{"formula": "near-interfacial V_O defect with one H atom added, a-Al2O3 on a-SiO2", "case": "5.2 Å into the amorphous Al2O3 from interface 1", "xc": "HSE06 hybrid DFT", "remark": "one site in one model; includes a wider rearrangement of the stack; the carrier is trapped on other atoms nearby; its depth differs with its charge; not checked against measurements", "detachment energy of hydrogen as a free atom, with the charge state staying at +1 [eV]": 3.56}
{"formula": "β-Si3N4(0001) with a mixed termination of 6.0 NH2 nm⁻² and 6.0 NH nm⁻²", "case": "etch step (*N)2(*NH)TiF + HF(g) + H2O(g) → (*N)2TiF2···*NH2 + H2O(g) (HF adding across the Ti-N back bond (to *NH), with H2O as the proton's relay; Ti in place of the reacting Si atom), 1.50 nm² cell", "xc": "transition-state theory on HSE06-D3(BJ)//r²SCAN+rVV10 with a ωB97M-V cluster correction", "remark": "r2SCAN+rVV10 missed its lab check on barriers; a lower path may exist", "log10 k (k in s⁻¹, reaction from the adsorbed state, 25 °C)": -5.1, "log10 k (k in s⁻¹, reaction from the adsorbed state, 250 °C)": 2.6, "log10 k (k in s⁻¹, reaction from the adsorbed state, 600 °C)": 6.8}
{"formula": "HZO", "sg": "Pc", "case": "Sr_Hf–v_O, polar orthorhombic phase, Hf and Zr in alternate (001) planes, charge +1, spin 1/2, on the O site with 2 Hf and 1 Zr at a mean 2.11 Å, about C1 symmetry, nucleus: Zr with 7 O at 2.07 to 2.26 Å, 2.07 Å from the atom with the most spin", "xc": "HSE06 hybrid DFT", "remark": "this charge is never the stable one; the isotropic part is numerically unsure by about 3 MHz; the isotropic part lacks core polarization", "smallest-magnitude principal value of the ⁹¹Zr hyperfine tensor [MHz]": 5.50, "intermediate-magnitude principal value of the ⁹¹Zr hyperfine tensor [MHz]": 7.29, "zirconium-91 principal hyperfine coupling (largest in magnitude) [MHz]": 8.11}
{"formula": "otherwise H-covered diamond(110)", "case": "reaction H(g) + Cl* → HCl(g) (abstraction by a radical) at a surface C atom, a neighbouring C bears H, 1.07 nm² cell", "xc": "HSE06-D3(BJ)//r²SCAN+rVV10", "remark": "not checked against measurements", "E(separated products) − E(separated reactants) [eV]": -1.36, "reaction energy to the adsorbed product state, referenced to the separated reactants, before desorption [eV]": -1.56, "desorption energy E_des (gaseous product) [eV]": 0.20}